Formula & Symmetry & Functional & Energy of mixing from Cu2CdGeTe4 and Ag2CdGeTe4 in the I-42m structure [meV/atom] \\
\hline
CuAg3Cd2Ge2Te8 & C2 & PBEsol & 1.537 \\